Calculated properties

At the CCSD(T) with measured sublimation enthalpies level, IrF6(g) + 3 CH3CH2I(g) → Ir(s) + 3 C2H2(g) + 6 HF(g) + 3 HI(g) shows a reaction enthalpy at 298 K of 0.42 eV.
At the ωB97M-V with measured sublimation enthalpies level, the reaction Rh(acac)(cod)(g) + 53/4 O2(g) → Rh(s) + 13 CO2(g) + 7 H2(g) + 5/2 H2O(g) (acac: acetylacetonate, cod: 1,5-cyclooctadiene) (remark: this method missed its lab check) shows a reaction enthalpy at 298 K of -55.20 eV.
At the ωB97M-V with measured sublimation enthalpies level, the reaction MoOCl4(g) + 4/3 CH3OH(g) → Mo(s) + 1/3 CO2(g) + CO(g) + 4 HCl(g) + 2/3 H2O(g) (remark: this method missed its lab check) shows a reaction enthalpy at 298 K of -0.04 eV.
According to CCSD(T) with measured sublimation enthalpies, the reaction Ru(CH3)Cp(CO)2(g) + 2 H2(g) → Ru(s) + 3 C2H4(g) + 2 CO(g) has a reaction enthalpy at 298 K of 1.39 eV.
At the CCSD(T) with measured sublimation enthalpies and rev-vdW-DF2's formation energy of the solid level, the reaction MoO2Cl2(g) + 5 SiH3Cl(g) → MoSi2(s) + SiCl2(g) + 2 SiO(g) + 5 H2(g) + 5 HCl(g) shows a reaction enthalpy at 298 K of 3.55 eV.
According to ωB97M(2) with measured sublimation enthalpies and rev-vdW-DF2's formation energy of the solid, the reaction Ti(CH3CH(CH3)O)4(g) + 3/2 [Al(N(CH3)2)3]2(g) → Al3Ti(s) + 4 CH3C(CH3)O(g) + 9 CH3NCH2(g) + 13/2 H2(g) (remark: the same calculation in ωB97M-V missed its lab check) has a reaction enthalpy at 298 K of 20.57 eV.
At the ωB97M(2) with measured sublimation enthalpies and rev-vdW-DF2's formation energy of the solid level, the reaction NbI5(g) + 2 SiHCl3(g) + 9/2 H2(g) → NbSi2(s) + 6 HCl(g) + 5 HI(g) (remark: the same calculation in ωB97M-V missed its lab check) shows a reaction enthalpy at 298 K of 5.38 eV.
At the ωB97M-V with measured sublimation enthalpies and rev-vdW-DF2's formation energy of the solid level, the reaction Co(acac)2(g) + Si2H6(g) → CoSi2(s) + CH3CHCHC(CH3)O(g) + CH3CCH(g) + HCHO(g) + CO(g) + 2 H2(g) + H2O(g) (acac: acetylacetonate) (remark: this method missed its lab check) shows a reaction enthalpy at 298 K of 1.61 eV.
At the ωB97M(2) with measured sublimation enthalpies level, the reaction 5/2 [Al(N(CH3)2)3]2(g) + TaBr5(g) → Ta(s) + 5 Al(N(CH3)2)2Br(g) + 5 CH3NCH2(g) + 5/2 H2(g) (remark: the same calculation in ωB97M-V missed its lab check) shows a reaction enthalpy at 298 K of 9.96 eV.
According to ωB97M(2) with measured sublimation enthalpies and rev-vdW-DF2's formation energy of the solid, the reaction Ta(CH3)3Cl2(g) + 7 SiH4(g) → TaSi2(s) + 3 SiH3CH3(g) + 2 SiH3Cl(g) + 13/2 H2(g) (remark: the same calculation in ωB97M-V missed its lab check) has a reaction enthalpy at 298 K of -3.47 eV.
At the ωB97M(2) with measured sublimation enthalpies and rev-vdW-DF2's formation energy of the solid level, the reaction Cu(acac)2(g) + 4 AlH3(N(CH3)3)(g) → CuAl2(s) + 2 AlH2(acac)(g) + 4 N(CH3)3(g) + 4 H2(g) (acac: acetylacetonate) (remark: the same calculation in ωB97M-V missed its lab check) shows a reaction enthalpy at 298 K of -3.35 eV.
At the ωB97M-V with measured sublimation enthalpies and rev-vdW-DF2's formation energy of the solid level, the reaction Ti(N(CH3)2)4(g) + 2 SiH4(g) → TiSi2(s) + 4 CH3NCH2(g) + 6 H2(g) (remark: this method missed its lab check) shows a reaction enthalpy at 298 K of 3.35 eV.